DFT results

Task: estimate the r²SCAN result for tetragonal KAlTe₂ (potassium aluminum telluride) (#84) (-1.5% biaxial strain in the (001) plane).
Answer: atomic volume 47.3 Å³/atom

Task: estimate the HSE06 result for tetragonal Ti₂Ir₃CuSi₄ (titanium iridium copper silicide) (#115).
Answer: density of electronic states g(E) within roughly 0.2 eV on either side of the Fermi level 0.420 states/eV per atom, G_Hill 59.20 GPa, VRH Young's modulus 161.1 GPa, C11 226.4 GPa, C12 181.8 GPa and C13 142.4 GPa

Task: estimate the PBEsol result for orthorhombic UVC₂ (uranium vanadium carbide) (#62).
Answer: density of electronic states g(E) within roughly 0.4 eV on either side of the Fermi level 0.953 states/eV per atom

Q: What does HSE06 give for tetragonal BeZnSi₂As₄ (#82)?
A: The calculated E_gap is 1.79 eV.

Q: What does LDA give for trigonal Hf₂Ni₄ZnAl intermetallic (#164)?
A: The density of electronic states g(E) within roughly 0.2 eV on either side of the Fermi level is 0.648 states/eV per atom.

Q: What does HSE06 give for rhombohedral rubidium dibromoiodate (#166) (on the lattice of KIBr2)?
A: The calculated direct band gap is 3.225 eV and the directionally averaged hole effective mass (harmonic mean) is 1.760 m₀.

Task: estimate the WC result for rhombohedral CrAlF₆ (chromium aluminum fluoride) (#148).
Answer: magnetic moment per atom 0.38 μB per atom

Q: What does HSE06 give for cubic Hf₄Rh₄Sb₃As (#215)?
A: The average electron effective mass is 0.32 m₀.

Q: What does HSE06 give for orthorhombic Fe₃GaN (iron gallium nitride) (#63) (+0.5% biaxial strain in the (001) plane)?
A: The density of electronic states g(E) within roughly 0.2 eV on either side of the Fermi level is 0.226 states/eV per atom, the spin polarization P close to the Fermi level is -16.04 % and the highest spin moment of any atom is 3.239 μB.

Task: estimate the HSE06+D3 result for C3Te8 (P-1) (at 1 GPa).
Answer: calculated direct band gap 0.925 eV

Q: What does r²SCAN give for cubic TaNiAgAl intermetallic (#216)?
A: The atomic volume is 14.8 Å³/atom.

Task: estimate the HISS result for ScRh4In3 (R-3m).
Answer: calculated E_gap 0.00 eV

Q: What does LDA give for orthorhombic CdPbAsSb (#24)?
A: The density of electronic states g(E) within roughly 0.2 eV on either side of the Fermi level is 0.126 states/eV per atom.

Q: What does rSCAN give for orthorhombic WMoIrCu intermetallic (#25) (at 20 GPa)?
A: The density of electronic states g(E) within roughly 0.2 eV on either side of the Fermi level is 0.608 states/eV per atom and the mean Fermi speed is 4.493 10⁵ m/s.

Task: estimate the PBEsol result for orthorhombic ScWFe intermetallic (#74).
Answer: atomic volume 15.6 Å³/atom

Q: What does r2SCAN+rVV10 give for TiBiO3 (Pm-3m)?
A: The atomic volume is 12.1 Å³/atom.